According to DD-r²SCAN, Sn on Ga's site next to a vacancy of In in InGaZnO4 (P2/m) (with its cations ordered, on the In site with 6 O neighbours at a mean 2.19 Å, net spin 2 μB at charge +2 and 1 μB at charge +1) (remark: the same atoms are lower as another defect; from an extrapolated curve; such barriers missed their lab check, and real ones can be far lower) has a classical e⁻ capture barrier (CCD curve crossing, q_initial = +2) of 0.44 eV and a classical hole capture barrier at charge +1 from the configuration coordinate diagram of 0.00 eV. At the HSE06 level, Hf(Mg) in ordered Mg0.75Cd0.25Te (P-43m, #215) (ordered phase of the alloy) (remark: spin-orbit coupling matters here, and is left out; less sure for a partly filled d or f shell; the host's gap may be too narrow) shows an E(2+/+) - E_VBM of 1.42 eV, an E_CBM - E(2+/+) of 1.33 eV, an E(+/0) - E_VBM of 2.30 eV, a donor ionization energy (+/0) of 0.45 eV, an acceptor ionization energy (0/−) of 2.58 eV and an E_CBM - E(0/−) of 0.17 eV. At the RPBE//rev-vdW-DF2 level, CH3CH(CH3)OH* → CH3CH(CH3)O* + H* on ethylbenzene-precovered Mo(110) (1.7 molecules/nm²) (1.75 nm² cell, PhEt: ethylbenzene) (remark: the search may have missed a lower arrangement of the layer; the reactant is unbound in this method, so this means little) shows an activation energy from the adsorbed reactant of 0.38 eV. According to HSE06, Be(Ga)-Sn(Ga) in monoclinic Ga2O3 (charge +1, spin 1/2, on the Ga site with 4 O at a mean 1.84 Å and the Ga site with 6 O at a mean 2.00 Å, about Cs symmetry, nucleus: O with 1 Be at 1.59 Å and 2 Ga at 1.83 to 1.94 Å, 2.68 Å from the atom with the most spin, mean of 2 alike) has a ¹⁷O A-tensor eigenvalue of smallest magnitude of 1.08 MHz, an oxygen-17 hyperfine interaction tensor eigenvalue with the middle absolute value of 1.24 MHz, a ¹⁷O HFC principal value Aii (greatest in magnitude) of -11.8 MHz and a core-polarization contribution to the ¹⁷O isotropic hyperfine coupling constant of 3.37 MHz. According to optB86b-vdW on r²SCAN geometries, Mg(Ta) in TaC (Fm-3m, #225) (chemical potentials bounded by the elemental phases or spontaneous vacancy formation, competing compounds not considered) (remark: not checked against measurements) has a dissolution energy of Mg from bulk Mg (Ta-rich) of 0.56 eV and a dissolution energy of Mg from bulk Mg (C-rich) of -0.03 eV. At the PBE0-D3(BJ) level, the gas-phase reaction W(CO)5(PF3) → W(CO)4(PF3) + CO (remark: this method missed its lab check) shows a ΔS_rxn at 298 K and 1 bar of 161 J/(mol K). At the DD-RSH-CAM level, F(As) in ordered AlSb0.125As0.875 (F-43m, #216) (ordered-alloy host, Wyckoff position 24g, coordinated by 4 Al atoms (mean bond length 2.47 Å)) shows a nearest-neighbor F-Al distance (charge state +2) of 1.86 Å, a magnitude of the F displacement from its lattice site for defect charge +2 of 1.07 Å, a nearest-neighbor F-Al distance (charge state 0) of 1.89 Å and a magnitude of the F displacement from its lattice site for defect charge 0 of 1.30 Å. At the r2SCAN level, a free-standing 0.7 nm thick (110) film of Nb (Im-3m, #229) (thickness: 3 atomic layers, adsorbate: H (ordered, top side only), coverage: 6.4 atoms/nm²) shows a relaxed interlayer spacing d_1,2 (layers numbered from the top) of 2.323 Å and a relaxed interlayer spacing d_2,3 (layers numbered from the top) of 2.270 Å. At the r2SCAN level, N(O)-Nb(Zr) in monoclinic ZrO2 (lowest formation energy configuration for each q) (remark: not checked against measurements) shows a lowest eigenvalue of the elastic dipole tensor in charge state 0 (positive for lattice expansion) of -5.7 eV, a median of the three elastic dipole tensor eigenvalues for the defect with charge 0 (positive when the crystal tends to expand) of -3.2 eV and an elastic dipole tensor, max. principal value (q = 0, > 0 for expansion) of -1.6 eV. At the r²SCAN ΔSCF on r²SCAN+rVV10 geometries level, an N atom (in C9H24HfN3; bonded to 2 C and Hf; accepting an H bond from O; one of 3 alike) of the adsorbed product of the step O-H* + Hf(NEtMe)4 → O-Hf(NEtMe)3* + HNEtMe on (0001)-oriented hexagonal La2O3 with a hydroxylated surface carrying 10.0 OH sites per nm² (coverage = 0.83/nm2) (remark: not checked against measurements; one of several forms of this termination; the surface is metastable, as it has a lower form; the product may have lower forms) shows an initial-state N 1s binding energy shift with respect to N bound to 2 C and Hf in gaseous TEMAH of -0.76 eV. According to PBE0-D3(BJ)//ωB97X-D3(BJ), gas-phase ligand exchange between MoH2(O)Cl2 and AlH3 to form MoH3(O)Cl and AlH2Cl (remark: not checked against measurements) has a ΔH of reaction at 298 K of -72.5 kJ/mol. At the collision-limit rate theory on ωB97M-V//ωB97X-D3(BJ) level, the gas-phase ligand exchange CoCl2 + SiH3N(CH3)2 → Co(N(CH3)2)Cl + SiH3Cl (remark: not checked against measurements; no saddle was found, and the real rate may be far lower) shows a decadic logarithm of an upper limit on the reaction rate constant in cm³ per molecule per second at 100 °C in the high-pressure limit of -15.4, a decadic logarithm of an upper limit on the reaction rate constant in cm³ per molecule per second at 200 °C in the high-pressure limit of -14.0, a decadic logarithm of an upper limit on the reaction rate constant in cm³ per molecule per second at 300 °C in the high-pressure limit of -13.0 and a decadic logarithm of an upper limit on the reaction rate constant in cm³ per molecule per second at 400 °C in the high-pressure limit of -12.4. At the DD-RSH-CAM level, interstitial Mn in rhombohedral Sb2Te3 (R-3m) (remark: this charge state isn't settled) shows a nearest-neighbor Mn-Te distance (charge state +2) of 2.91 Å. According to B3LYP-D4/C-PCM, the first transition state in the aqueous cleavage of the Si-F bond of Si(OH)3-F by OH⁻ (2 further explicit waters, etchant at 1 mol/L, associative path; at this point: Si-O forms and H transfer) has a distance between the central Si and the leaving F of 1.641 Å, an imaginary frequency magnitude of 149 1/cm, an interatomic distance r(Si-O) for the developing bond of 2.509 Å and an angle between the forming bond and the leaving-group bond of 177 degrees. According to LAK on r²SCAN geometries, an In atom (bonded to 6 O; to 5 O without the defect; 3.19 Å from the defect) at interstitial H (charge -1; as a hydroxyl; nearest metals Zn at 2.4 Å, Zn at 2.4 Å, Zn at 2.6 Å, Zn at 2.8 Å and In at 2.9 Å) in a-In-Zn-O (cation ratio In:Zn = 1:5) (remark: such values missed their lab check, which had only other elements; a learned potential made the glass; it may ionize in a larger cell; metals trap two of the electrons, and in HSE06 such forms are almost never as stable as charge +1; the sign means little, as η is near 1) has a ¹¹⁵In nuclear quadrupole coupling constant (C_Q) of -293 MHz. According to PW6B95-D3(BJ)//ωB97X-D3(BJ), the gas-phase protolysis WBr5 + HCOOH → W(HCOO)Br4 + HBr (remark: the same calculation in ωB97M-V missed its lab check on activation energies; strong spin-orbit coupling is left out) has an enthalpy of the doublet transition state relative to the separated reactants at 298 K of 11.2 kJ/mol.